Computed values

[r²SCAN+D3(BJ)-ATM] Hg3ZnSeSTe2 (Amm2): mixing enthalpy with respect to Amm2 Hg₃ZnSe₂Te₂ and Amm2 Hg₃ZnS₂Te₂ = -3.270 meV atom⁻¹